First-principles data

[r2SCAN+U+rVV10] RbNaMnCl4 in P21/m: effective mass of holes in the b direction = 0.77 mₑ
[r2SCAN+U] CrWF6 in #148: m_h (∥ ab) = 9.0 mₑ, m_h* (∥ c) = 5.8 mₑ
[DFT-r2SCAN] BaLa2In2O7 in #136: m_h (∥ ab) = 0.65 mₑ
[DFT-r2SCAN] NaBi2IrO6 in #14: hole effective mass at 4 degrees from the crystallographic a direction = 0.97 mₑ, hole effective mass at 4° from the normal to the ab plane = 2.6 mₑ, effective mass of holes in the b direction = 3.8 mₑ
[r2SCAN+U] YBiCr2O6 in #146: m_h (∥ ab) = 4.5 mₑ, m_h* (∥ c) = 5.3 mₑ
[DFT-r2SCAN] LaAuOSe in #67: hole effective mass along [100] = 0.22 mₑ, effective mass of holes in the b direction = 0.37 mₑ, m_h* (∥ c) = 1.7 mₑ
[DFT-r2SCAN] Rb2ThSi3O9 in #176: m_h (∥ ab) = 23 mₑ, m_h* (∥ c) = 1.4 mₑ
[r2SCAN+rVV10] C12H12Ho2N2O16 in #2: hole mass 20° off [1−10] = 4.8 mₑ, hole effective mass at 24 degrees from the crystallographic a direction = 6.6 mₑ, hole effective mass at 10° from the normal to the ab plane = 20 mₑ
[DFT-r2SCAN] Rb4Mg3F10 in #139: m_h (∥ ab) = 9.2 mₑ
[DFT-r2SCAN] BiRuSbO6 in #163: m_h (∥ ab) = 2.3 mₑ, m_h* (∥ c) = 24 mₑ
[r2SCAN+U] Na4NiRuO6 in C2: hole mass 9° off the bc-plane normal = 6.8 mₑ, effective mass of holes in the b direction = 12 mₑ, valence-band hole effective mass at an angle of 9° to c = 31 mₑ
[r2SCAN+rVV10] CaSnTe2 in #123: m_h (∥ ab) = 0.053 mₑ, m_h* (∥ c) = 0.071 mₑ
[DFT-r2SCAN] Ba3Bi2(PO4)4 in C2/c: hole effective mass at 4 degrees from the crystallographic a direction = 14 mₑ, effective mass of holes in the b direction = 32 mₑ
[r2SCAN+rVV10] CsK2TlI4 in P2/m: hole effective mass at 4° from the normal to the ab plane = 1.5 mₑ, effective mass of holes in the b direction = 3.9 mₑ, hole effective mass at 4 degrees from the crystallographic a direction = 7.9 mₑ
[r2SCAN+rVV10] Na2BaPuBr8 in #10: hole mass 14° off [101] = 0.55 mₑ, hole mass 15° off [10−1] = 4.8 mₑ
[r2SCAN+rVV10] MgPuBr4 in #10: effective mass of holes in the b direction = 3.5 mₑ
[DFT-r2SCAN] KBa3TaO6 in R-3c: m_h (∥ ab) = 7.0 mₑ, m_h* (∥ c) = 9.2 mₑ
[DFT-r2SCAN] LaTaN3 in P1: hole effective mass m_h* at 4° from the b* axis = 0.93 mₑ, hole mass 2° off [101] = 1.6 mₑ, hole effective mass at 27 degrees from the crystallographic a direction = 3.0 mₑ
[r2SCAN+rVV10] Fr2Rb2CdSb2 in #166: m_h (∥ ab) = 1.4 mₑ, m_h* (∥ c) = 1.1 mₑ
[DFT-r2SCAN] Sn3GeO8 in #71: effective mass of holes in the b direction = 1.4 mₑ, m_h* (∥ c) = 1.4 mₑ, hole effective mass along [100] = 2.0 mₑ
[DFT-r2SCAN] BaAlOsO6 in P312: m_h (∥ ab) = 3.9 mₑ, m_h* (∥ c) = 9.0 mₑ
[r2SCAN+rVV10] Cs4Rb2BiSb in #187: m_h (∥ ab) = 1.6 mₑ, m_h* (∥ c) = 2.1 mₑ
[r2SCAN+rVV10] C10H12N2O5 in #4: effective mass of holes in the b direction = 2.5 mₑ, hole effective mass at 4 degrees from the crystallographic a direction = 5.1 mₑ, hole effective mass at 4° from the normal to the ab plane = 25 mₑ
[DFT-r2SCAN] huntite-type NdGa3(BO3)4: m_h (∥ ab) = 4.0 mₑ, m_h* (∥ c) = 15 mₑ
[DFT-r2SCAN] LiBaAgS2 in #67: hole effective mass along [100] = 0.50 mₑ, effective mass of holes in the b direction = 0.53 mₑ, m_h* (∥ c) = 8.3 mₑ
[r2SCAN+rVV10] C4H12BrN in #129: m_h (∥ ab) = 7.9 mₑ, m_h* (∥ c) = 10 mₑ
[r2SCAN+U] CaFe3O(PO4)3 in #11: effective mass of holes in the b direction = 1.2 mₑ, hole mass 2° off the bc-plane normal = 30 mₑ
[DFT-r2SCAN] Li2CaHfF8 in #82: m_h (∥ ab) = 21 mₑ, m_h* (∥ c) = 4.7 mₑ
[DFT-r2SCAN] Cr2OSe in #11: hole mass 15° off the bc-plane normal = 1.3 mₑ, effective mass of holes in the b direction = 1.6 mₑ, valence-band hole effective mass at an angle of 15° to c = 2.2 mₑ
[r2SCAN+rVV10] C28H10F10 in P-1: effective mass of holes in the b direction = 2.4 mₑ, hole effective mass at 5° from the normal to the ab plane = 15 mₑ
[DFT-r2SCAN] CaBiO(PO4) in #2: valence-band hole effective mass at an angle of 10° to c = 1.2 mₑ, hole mass 12° off [1−10] = 1.8 mₑ, hole mass 27° off the bc-plane normal = 6.2 mₑ
[DFT-r2SCAN] TlSr2OsO6 in P1: hole mass 30° off [11−1] = 2.8 mₑ, hole mass 20° off [1−1−1] = 4.2 mₑ, hole mass 24° off [101] = 11 mₑ